{"compound": "delafossite AgAlO2", "space_group": "R-3m", "method": "DFT-r2SCAN", "lowest zone-center optical phonon frequency (negative if imaginary) [1/cm]": 95.72, "average κL at 300 K [W/(m K)]": 43.90, "lattice thermal conductivity κ⊥ (normal to c) at 300 K [W/(m K)]": 46.14, "c-axis lattice thermal conductivity at 300 K [W/(m K)]": 39.41, "isotopically pure lattice thermal conductivity κ_pure at 300 K, averaged over x, y and z [W/(m K)]": 44.42}
{"compound": "CdGeN2", "space_group": "I-42d, no. 122", "system": "-0.8% biaxial strain in the (001) plane", "method": "DFT-HSE06", "computed bandgap energy [eV]": 2.09}
{"compound": "zinc tantalum vanadium oxide (Zn3TaVO8)", "space_group": "Cmc21, no. 36", "method": "r²SCAN+D3(BJ)-ATM", "computed bandgap energy [eV]": 3.28}
{"compound": "1T-PtS2", "system": "at 6 GPa", "experiment": "PtS2 (P-3m1) at ambient pressure: band gap = 0.95 eV", "method": "HSE06+D3(BJ)", "computed bandgap energy [eV]": 0.00}
{"compound": "Be3SO2", "space_group": "Cmc21, no. 36", "method": "DFT-r2SCAN", "maximum phonon frequency at Γ (simulation cell) [1/cm]": 762.7, "ΔE_mix vs. P63mc BeO and P63mc BeS [meV/atom]": 216.3}
{"compound": "TaRuNiZn", "space_group": "F-43m", "method": "DFT-HSE06", "computed bandgap energy [eV]": 0.00}
{"compound": "In4PAsSb2", "space_group": "Amm2, no. 38", "method": "DFT-HSE06", "computed bandgap energy [eV]": 0.20}
{"compound": "Zn2La2CuAgP4", "space_group": "Cm, no. 8", "method": "DFT-r2SCAN", "lowest zone-center optical phonon frequency (negative if imaginary) [1/cm]": 70.95}
{"compound": "zirconium ruthenium palladium silicide (Zr2Ru3PdSi3)", "space_group": "Amm2, no. 38", "method": "PBEsol+DMFT", "largest long-lived d-shell local moment in the paramagnetic state [Bohr magnetons]": 0.146, "maximum equal-time d-shell moment [Bohr magnetons]": 1.479, "QP mass enhancement": 1.103}
{"compound": "yttrium chromium nitride (Y2CrN)", "space_group": "R-3m, no. 166", "system": "-1.5% biaxial strain in the (0001) plane", "method": "DFT (LDA)", "density of states N(E) averaged over approximately EF ± 0.2 eV [states/eV per atom]": 0.998, "average Fermi velocity [10⁵ m/s]": 2.197, "near-EF spin polarization [%]": -18.17, "largest single-site spin moment (m_max) [Bohr magnetons]": 3.525}
{"compound": "L12 AuCu3", "space_group": "Pm-3m", "experiment": "band gap = 0 eV (a metal, no gap)", "method": "HISS", "computed bandgap energy [eV]": 0.00}
{"compound": "Cu2ZnSiO4", "space_group": "C2/m, no. 12", "method": "DFT-PBEsol", "Hill shear modulus [GPa]": 61.79, "VRH-averaged elastic modulus E [GPa]": 164.4, "Poisson's ratio (Voigt–Reuss–Hill average)": 0.331, "longitudinal wave velocity of the polycrystalline aggregate [km/s]": 6.533, "transverse elastic wave velocity in the polycrystal [km/s]": 3.287}
{"compound": "Ba4MgAl", "space_group": "P4/mmm", "method": "SevenNet-0 (machine-learned potential)", "Hill shear modulus [GPa]": 4.65, "VRH-averaged elastic modulus E [GPa]": 12.61, "c11 [GPa]": 23.23, "c12 [GPa]": 7.96, "c13 [GPa]": 10.81, "c33 [GPa]": 28.74}
{"compound": "intermetallic Ti3Cu4Ga2", "space_group": "P-62m, no. 189", "method": "vdW-DF3-opt1", "mean atomic volume [Å^3/atom]": 13.9}
{"compound": "CaHOF", "space_group": "R3m, no. 160", "system": "-0.8% biaxial strain in the (0001) plane", "method": "DFT-HSE06", "lowest zone-center optical phonon frequency (negative if imaginary) [1/cm]": 240.0}
{"compound": "La2Br4ICl", "space_group": "Amm2, no. 38", "system": "+2.4% shear strain between [010] and [100]", "method": "DFT-PBEsol", "remark": "without LO-TO splitting", "top zone-centre optical mode [1/cm]": 216}